DFT results

In8CoGd2 [P4/mmm] | PBE+U | largest atomic spin magnetic moment: 6.940 Bohr magnetons
SnSi3C2Ge2 [Cm], +2% uniaxial strain along [001] | PW91 | mean density of states in a window of roughly ±0.2 eV centred on EF: 0.118 states/eV per atom